Computed values

According to transition-state theory on rev-vdW-DF2//r²SCAN+rVV10 (no better than guessing on published processes), the initial uptake of (cyclopentadienyl)tris(dimethylamido)hafnium after the inhibitor (dimethylamino)trimethylsilane (100 Pa; a full layer wherever it stays) on pristine W(110) compared to a-SiO$_2$ with a surface OH density of 4.1 per nm² (10 Pa precursor partial pressure) (remark: this method missed its lab check on sticking probabilities; first steps on ideal surfaces, not a film's selectivity; one patch of a glass that a learned potential made; the slab has a lower form; this approach missed its lab check on selectivity; uptake on SiO2 is rough; uptake on W(110) is rough) has a log10 of the uptake rate on W(110) over that on SiO2 (150 °C) of 15.4 and a log10 of the uptake rate on W(110) over that on SiO2 (250 °C) of 12.0.